Computed values

Task: estimate the B1WC result for MgSnSb$_{2}$ [I$\bar{4}$2d].
Answer: calculated widest gap near the Fermi level 1.276 eV and calculated gap between filled and empty levels 1.276 eV

Task: estimate the HSE12s result for the CuGaSTe(010) surface [Cc] (t$_{film}$ = 12.0 Å).
Answer: electron affinity 3.49 eV

Q: What does DFT-HSE06 give for the MnCo$_{3}$(0001) surface [R$\bar{3}$m] (t$_{film}$ = 15.8 Å) (remark: doubtful: the result may owe much to the strain of another method's geometry)?
A: The magnetic moment is 2.32 μB/atom.

Q: What does DFT-HSE06 give for the Mo$_{2}$Ru$_{4}$CuAl(11$\bar{2}$0) surface [R$\bar{3}$m] (t$_{film}$ = 4.3 Å)?
A: The density of states within about 0.2 eV of the Fermi level is 0.590 states/eV per atom.

Task: estimate the DFT-HSE06 result for a slab model of the (10$\bar{1}$0) surface of MgLaCu$_{2}$ (roughly 8 Å in thickness, outermost Cu sites occupied by Ag).
Answer: density of states within about 0.2 eV of the Fermi level 0.559 states/eV per atom

Task: estimate the DFT-HSE06 result for Pt$_\text{La}^{0}$ (next to 3 Au and 10 Zn) in La$_{2}$PtAuZn$_{4}$ [Amm2] (32-site supercell).
Answer: density of states within about 0.4 eV of the Fermi level 0.436 states/eV per atom

Q: What does rVV10 give for Ca2SCl2 [P-3m1]?
A: The electron effective mass is 0.66 m_e.

Q: What does WC give for the (11-20) surface of In4GaTe3Se2 [R-3m] (6.3 Å film) (remark: doubtful: it includes the strain energy of another functional's geometry)?
A: The surface energy is 0.41 J/m2.